Computed values

At the r²SCAN level, Sn substituting for Al in wurtzite AlN (P63mc) (1 in 18) shows a net spin magnetisation per cell of 0.994 Bohr magnetons and a maximum atom-resolved spin moment of 0.177 Bohr magnetons.
According to SCC-DFTB+LJ (tight binding), a neutral carbon vacancy (site 2 of 2) in hexagonal graphite (carbon) (36-atom supercell) (remark: doubtful: the moment doesn't fit the electron count, so bands are partly filled on this k-mesh) has a calculated occupied-unoccupied gap of 0.000 eV.
At the revPBE+D3(BJ) level, rhombohedral LiAgF$_{2}$(10$\bar{1}$0) surface (R$\bar{3}$m) (thickness t = 4.3 Å) shows a calculated direct gap E$_{g}$,dir of 0.946 eV.
At the rSCAN level, a 2D slab of CrSiTeS$_{2}$ (remark: not the ground state; doubtful: the k-points may have missed a band edge, or a crossing of bands) shows a calculated band gap of 1.26 eV.
According to LDA, a film with its surfaces parallel to the (100) planes of ThNi (roughly 14 Å in thickness, outermost Th sites occupied by Zr) has a work function φ of 3.39 eV.
At the PW91 level, a neutral copper vacancy in copper (27-atom cell, μ$_{i}$ = μ$_{i}$(pure element)) (remark: doubtful: it includes the strain energy of another functional's geometry) shows an energy of formation of 1.07 eV. In experiments on Cu (fcc, Fm-3m), the vacancy formation energy is 1.24 eV (positron annihilation).
At the PBE level, a substitutional silver impurity at the cadmium site in Cu$_{2}$Cd Laves phase (P6$_{3}$/mmc) (25% Ag substitution) shows a N(E) within ~0.4 eV of E$_{F}$ of 0.361 states/eV per atom.
According to PBE, trigonal MoSiC$_{2}$ (P3m1) has a N(E) within ~0.4 eV of E$_{F}$ of 0.411 states/eV per atom.
According to rev-vdW-DF2, monoclinic HfTaTe$_{4}$ (P2/m) has a length of lattice vector a of 6.583 Å, a cell length b of 3.793 Å, a c of 6.741 Å and an interaxial angle β in the conventional cell of 90.03 deg.
According to HSE06@PBE, a 2D slab of monoclinic In$_{3}$Se$_{2}$S (Cm) (layer count 2) has a CBM depth below vacuum of 4.34 eV.
According to PBE, tetragonal Y$_{2}$Sc$_{4}$In$_{2}$CN$_{7}$ (I$\bar{4}$2m) (middle pair) (remark: doubtful: the moment doesn't fit the electron count, so bands are partly filled on this k-mesh) has a net spin magnetisation per cell of 1.034 Bohr magnetons and a maximum atom-resolved spin moment of 0.166 Bohr magnetons.
At the vdW-DF-C09 level, a substitutional aluminum impurity at the silicon site (site 1 of 2) in rhombohedral Ge$_{3}$SiC (R3m) (substitution level 1/8) (remark: doubtful) shows a net spin magnetisation per cell of 0.298 Bohr magnetons and a maximum atom-resolved spin moment of 0.036 Bohr magnetons.
According to PBE, a film with its surfaces parallel to the (010) planes of ordered Sr$_{0.5}$Ca$_{0.5}$H$_{2}$ (thickness ≈ 14 Å, indices referred to the ordered cell) has a CBM depth below vacuum of 0.89 eV.
According to SevenNet-l3i5 (machine-learned potential), a substitutional selenium impurity at the tellurium site (site 3 of 4) in β-molybdenum ditelluride (substitution level 1/16) (remark: doubtful: it includes the strain energy of another functional's geometry) has an energy of substitution of -0.58 eV.
At the PBE level, a substitutional germanium impurity at the phosphorus site in trigonal ordered In$_{0.5}$Al$_{0.5}$P$_{0.5}$As$_{0.5}$ (P3m1) (substitution level 1/9) shows an energy of substitution of 1.41 eV.
At the revPBE level, cubic cadmium(II) oxide(110) surface (Fm$\bar{3}$m) (thickness t = 8.3 Å) shows a work function φ of 4.61 eV.
At the PBEsol level, rhombohedral ordered Mg$_{0.5}$Zn$_{0.5}$GeO$_{3}$ (R3) shows a calculated band gap of 2.94 eV.
According to PBE+D3(BJ), a substitutional arsenic impurity at the sulfur site (site 3 of 3) in trigonal ordered HfS$_{1.5}$Se$_{0.5}$ (P3m1) (substitution level 1/12) (remark: doubtful) has a net spin magnetisation per cell of 0.215 Bohr magnetons and a maximum atom-resolved spin moment of 0.039 Bohr magnetons.
According to PBE, rhombohedral ordered GaAs$_{0.8}$Sb$_{0.2}$ (R3m) has a length of lattice vector a of 4.134 Å, a c of 50.64 Å, a volumetric mass density of 5.118 g/cm³, an average nearest-neighbor distance of 2.504 Å and a shortest nearest-neighbor distance of 2.479 Å.
At the PBEsol level, trigonal Ga$_{2}$InN$_{3}$(10$\bar{1}$0) surface (P$\bar{3}$m1) (thickness t = 5.3 Å) shows a surface energy of 2.06 J m-2.
At the PBE+D3(BJ) level, a film with its surfaces parallel to the (10$\bar{1}$0) planes of magnesium telluride (around 7 Å in thickness) shows a CBM depth below vacuum of 4.28 eV.
At the PBE level, the neutral boron interstitial in WC-type niobium mononitride (P$\bar{6}$m2) (-0.8% biaxial strain in the (0001) plane, 36-atom supercell) shows a maximum host-atom displacement of 0.081 Å.
At the RPBE level, the (010) surface of ScNb2VB4 (Amm2) (6.6 Å film) shows a N(E) within ~0.2 eV of E$_{F}$ of 0.702 states/eV per atom.
According to r²SCAN, rhombohedral ordered Cr$_{2}$S$_{1.5}$Se$_{1.5}$ (R3) has a maximum atom-resolved spin moment of 2.982 Bohr magnetons.
According to r²SCAN, tetragonal LaSH(100) surface (P4/nmm) (thickness t = 8.1 Å) has a CBM depth below vacuum of 2.68 eV.
At the PBE level, the (11-20) surface of ScAgS2 (R3m) (3.7 Å film) (remark: doubtful: it includes the strain energy of another functional's geometry) shows a surface energy of 0.34 J m-2.
According to PBEsol, cubic ordered Zn$_{0.25}$Cd$_{0.75}$Te (P$\bar{4}$3m) has a volumetric mass density of 5.876 g/cm³, an average nearest-neighbor distance of 2.701 Å, a length of lattice vector a of 6.366 Å, an average nearest-neighbor distance around Zn (CN = 4) of 2.645 Å and an average nearest-neighbor distance around Cd (CN = 4) of 2.796 Å.
At the LDA level, a neutral silicon antisite on the carbon site (site 4 of 5) in triclinic Si$_{6}$C$_{5}$Ge (P1) (24-atom supercell) shows a N(E) within ~0.4 eV of E$_{F}$ of 0.098 states/eV per atom.
At the PBEsol level, beta-cesium chromium trichloride(010) surface (thickness t = 7.1 Å) (remark: not the ground state) shows an average nearest-neighbor distance of 2.562 Å, a film thickness t from the outermost nuclear positions of 6.501 Å and a shortest nearest-neighbor distance of 2.349 Å.
At the PBEsol level, monoclinic Pt$_{3}$Ge (C2/m) (remark: doubtful) shows a N(E) within ~0.2 eV of E$_{F}$ of 0.232 states/eV per atom.
According to PBE0@PBE, Ga4TeSe3 (P3m1) has a calculated width of the largest electronic gap close to E$_{F}$ of 1.791 eV and a calculated occupied-unoccupied gap of 1.791 eV.
At the PBEsol+D3(BJ) level, antifluorite magnesium stannide (Fm$\bar{3}$m) shows a calculated band gap of 0.00 eV. In the lab, Mg2Sn (Fm-3m) shows a band gap of 0.33 eV (0 K, indirect).